DFT results

Crystal & Symmetry & Functional & Reflectivity for light of wavelength 450 nm [%] & Reflectivity for light of wavelength 550 nm [%] & Reflectivity for light of wavelength 633 nm [%] & Reflectivity for light of wavelength 650 nm [%] \\
\hline
FeZr$_2$ & I4/mcm, No. 140 & DFT-r2SCAN & 55 & 58 & 60 & 61 \\
Hf$_3$ScSi$_4$ & Pm, No. 6 & DFT-r2SCAN & 43 & 48 & 51 & 52 \\
Cr$_3$V & Cmcm, No. 63 & DFT-r2SCAN & 56 & 57 & 57 & 56 \\
PtRh$_2$Sc$_4$ & R$\bar{3}$m, No. 166 & DFT-r2SCAN & 37 & 57 & 56 & 56 \\
hcp holmium & P6$_3$/mmc, No. 194 & DFT-r2SCAN & 54 & 54 & 52 & 52 \\
LiNi2P2 & I4/mmm & DFT-r2SCAN & 35 & 39 & 56 & 58 \\
Li4La3Ge4 & Immm & DFT-r2SCAN & 49 & 43 & 43 & 43 \\
PdPtSr$_2$ & Fm$\bar{3}$m, No. 225 & DFT-r2SCAN & 49 & 57 & 62 & 62 \\
TiTaSn & I4/mmm & DFT-r2SCAN & 43 & 46 & 50 & 51 \\
As$_2$SeZr & P4mm, No. 99 & r2SCAN+rVV10 & 45 & 42 & 52 & 52 \\
Zr4SbN2S & P-6m2 & DFT-r2SCAN & 52 & 57 & 61 & 62 \\
AuEu$_2$Ge$_3$ & Fmmm, No. 69 & DFT-r2SCAN & 45 & 47 & 44 & 43 \\
Ag$_5$Ba$_2$Zn$_3$ & P$\bar{4}$m2, No. 115 & DFT-r2SCAN & 65 & 73 & 69 & 69 \\
CoNiPt & I4mm, No. 107 & DFT-r2SCAN & 64 & 70 & 67 & 66 \\
Ca5Ga2Al3Sn & P-6m2 & DFT-r2SCAN & 54 & 57 & 54 & 55 \\
In$_5$NiSc$_3$ & P$\bar{6}$2m, No. 189 & DFT-r2SCAN & 49 & 47 & 51 & 52 \\